Calculated properties

NaYTe4O10 (P42/nbc) / HSE06+D3 / formation energy: -1.6 eV per atom
crednerite MnCuO2 / BLYP / formation energy: -1.4 eV per atom
Cs2Cd3Te4 (Ibam) / r2SCAN+D4 / formation energy: -0.9 eV per atom
ErAG (Ia-3d, No. 230) / B3LYP / formation energy: -3.7 eV per atom
ZrGeTe4 (Cmc2_1, No. 36) / revTPSS / formation energy: -0.6 eV per atom
YAl2 (Fd-3m) / BLYP / formation energy: -0.5 eV per atom; vs experimental value: formation enthalpy -151 kJ/mol (298 K)
thallium selenoiodide (P4/mnc, No. 128) / HSE06, corrected for spin-orbit coupling / formation energy: -0.6 eV per atom; vs experimental value: formation enthalpy -609.7 kJ/mol (298 K, EMF)
ZnCa2Si2O7 (P-42_1m, No. 113) / PBE0 / formation energy: -2.9 eV per atom